Computed values

| compound | space group | system | functional | remark | result |
|---|---|---|---|---|---|
| pristine Ni(111) | - | ordered monolayer of the thiol C11H22S (R-SH → RS* + ½ H2, R = undec-10-enyl), grafting density 5.5 molecules/nm², 2 per simulation cell | rev-vdW-DF2 | not checked against measurements; uncertain by about 0.2 μB | adsorption-induced change in the spin magnetic moment of the ferromagnetic slab -0.3 μB per molecule |
| α-quartz SiO2 | P3221 | Sn on Si's site next to Sn on Si's site, charge -1, spin 1/2, about C1 symmetry | PBEsol on HSE06 geometries | a lower, rearranged state exists | integrated spin density summed over all O sites 0.63 electrons; integrated spin density summed over all Si sites 0.02 electrons; integrated spin density summed over all Sn sites 0.35 electrons |